Calculated properties

HSE06 hybrid DFT gives tetragonal BeGa2SiN4 (I-4) a calculated band gap of 4.70 eV.
r2SCAN meta-GGA gives cubic Na3Pt4Ge4 (I-43m) a calculated band gap of 0.00 eV.
r2SCAN meta-GGA predicts that SrCdSiSe4 (Ama2) has a calculated band gap of 2.55 eV.
HSEsol predicts that rhombohedral AgCd26Se26At (R3m) has a calculated band gap of 1.21 eV.
r2SCAN meta-GGA predicts that tetragonal MoZn4In7Sn4P16 (P-4) has a calculated band gap of 0.26 eV.
HSE06 hybrid DFT gives monoclinic Hf5Pt2Cu3In3Sn2 (Cm) a calculated band gap of 0.37 eV.
r2SCAN meta-GGA gives beta-NaFeO2-type MgSiN2 a calculated band gap of 4.76 eV. In experiments on it, the band gap is 5.6 eV (X-ray emission and absorption).
r2SCAN meta-GGA gives monoclinic EuP5O14 (P2_1/c) a calculated band gap of 0.64 eV.
HSE06 hybrid DFT predicts that monoclinic HfTa2O7 (Cm) has a calculated band gap of 4.42 eV.
HSE06 hybrid DFT gives tetragonal Mg2GaF7 (P4_2/mnm) a calculated band gap of 8.50 eV.
G0W0 with spin-orbit coupling gives monoclinic LaYS4 (P2_1) a calculated band gap of 1.25 eV.
HSE06 hybrid DFT gives Zr4AlC2 (Cmcm) a calculated band gap of 0.00 eV.
DD-r²SCANH with spin-orbit coupling predicts that Ge2Si3 (P41212) has a calculated band gap of 1.84 eV.
evGW0 gives PbO2 (I4/m) a calculated band gap of 1.61 eV. When PbO2 (β, P42/mnm) is measured, the optical gap is 1.7 eV.
HSE06 hybrid DFT predicts that orthorhombic BaB5C2N2H3 (Cmc2_1) has a calculated band gap of 2.27 eV.
HSE06 hybrid DFT predicts that monoclinic LaCuSe2 (P2_1/c) has a calculated band gap of 1.72 eV.
r2SCAN meta-GGA gives hexagonal MnInO3 (P6_3cm) a calculated band gap of 0.80 eV.
HSE06 hybrid DFT gives orthorhombic HgMo2O7 (Cmc2_1) a calculated band gap of 2.27 eV.
HSE06 hybrid DFT predicts that tetragonal Be2GaPN4 (I-4) has a calculated band gap of 5.18 eV.
r²SCAN+rVV10 predicts that tetragonal Ba3Cu2Ge2O3 (I4/mmm) has a calculated band gap of 0.00 eV.
HSE06 hybrid DFT gives triclinic SrBi12Sc10ZrO36 (P1) a calculated band gap of 3.45 eV.
HSE06 hybrid DFT gives Ba3Ga4O6(AsO4)2 (P321) a calculated band gap of 4.28 eV.
r2SCAN meta-GGA gives triclinic K5Pt2Au(HSO3)2(SO3)2Cl4 (P1) a calculated band gap of 2.79 eV.
r²SCAN+U+rVV10 predicts that Ni(NO3)2 (P-1) has a calculated band gap of 1.69 eV.
HSE06 hybrid DFT gives trigonal Sr4Ta2O9 (P-3c1) a calculated band gap of 5.78 eV. Experiment gives Sr4Ta2O9 (cubic) a band gap of 4.81 eV (powder).
r2SCAN meta-GGA predicts that Sr2ScHf2ON4 (R3m) has a calculated band gap of 0.00 eV.
HSE06 hybrid DFT gives monoclinic La4Si2PO8Cl (P2_1/m) a calculated band gap of 3.21 eV.
r2SCAN meta-GGA predicts that orthorhombic La3MnSi5 (Imma) has a calculated band gap of 0.00 eV.
r²SCANh predicts that monoclinic Ba3MoO6 (P2_1/c) has a calculated band gap of 3.37 eV.
r2SCAN meta-GGA predicts that lambda-Ta2O5 has a calculated band gap of 2.69 eV. Experimentally, Ta2O5 (phase not stated) has a band gap of 4.2 eV (300 K).
HSE06 hybrid DFT gives orthorhombic HfTi2O6 (Pnma) a calculated band gap of 4.55 eV.
HSE06 hybrid DFT predicts that BeSb2 (C2/c) has a calculated band gap of 0.62 eV.